Calculated properties

Crystal  Symmetry  Theory  Incompressibility [GPa]
VMoSiGe  No. 25  PET-OMAD-S (machine-learned potential)  171
YLuZrP3  No. 63  PET-OMat-S (machine-learned potential)  98
BaSr2CaTe4  No. 65  PBEsol  36
In3Ga2P4Sb  No. 160  N12  66
Zr2TaRh  No. 123  PBEsol  160
Pd2Ag2Zn  No. 139  HSE06  117
Ag2SnTe3  No. 44  PBEsol  46
GaAlPSb  No. 17  PET-MAD-S 1.6 (machine-learned potential)  62
SnGe3Si6  No. 44  PBEsol  79
AlScGe2O7  C2  PBEsol  153
Fr2K2OBrCl  No. 107  PET-MAD-S 1.6 (machine-learned potential)  14
Ag2TlGaSSe3  No. 1  PBEsol  54
LaY3O8  Cm  MACE-MPA-0 (machine-learned potential)  113
CoNiCuSn2  P3m1  PET-OMat-S (machine-learned potential)  121
SrMgScPt2  No. 119  PET-OMat-S (machine-learned potential)  74
AlTaO4  Cmmm  PBEsol  228
Hf2Nb2CN3  No. 164  SevenNet-0 (machine-learned potential)  303
Sc2InAl2N5  No. 166  PBEsol  221
InSb3STe5  No. 6  MACE-MPA-0+D3(BJ) (machine-learned potential)  30
NaCaBN2  No. 119  PET-OMAD-S (machine-learned potential)  55
Cd2SnGeP4  No. 82  PET-MAD-S 1.6 (machine-learned potential)  66
Zr2Co2Cu  No. 71  PET-OMat-S (machine-learned potential)  144
IBr3Cl4  Pm  PET-OMat-S+D3(BJ) (machine-learned potential)  10
Mg3HgIr2Cu6  No. 160  PBEsol  138